First-principles data

transition-state theory on rev-vdW-DF2//r2SCAN+rVV10 (no better than guessing on published processes) gives the initial uptake of bis(cyclopentadienyl)dihydridomolybdenum after the inhibitor acetic acid (100 Pa; a full layer wherever it stays) on clean TiN(100) vs. a-Al2O3 with 7.2 OH/nm² (precursor at 10 Pa) (remark: this method missed its lab check on sticking probabilities; first steps on ideal surfaces, not a film's selectivity; one patch of a glass that a learned potential made; the limits are for a further step that takes 1 s or no time; the slab has a lower form; this approach missed its lab check on selectivity; uptake on Al2O3 is rough; uptake on TiN(100) is rough) a lower bound of log10 of the TiN(100)-to-Al2O3 uptake-rate ratio at 250 °C of -2.3, a lower bound of log10 of the TiN(100)-to-Al2O3 uptake-rate ratio at 350 °C of -4.1, a log10(r_TiN(100)/r_Al2O3) upper bound (250 °C) of -0.2 and a log10(r_TiN(100)/r_Al2O3) upper bound (350 °C) of 0.9.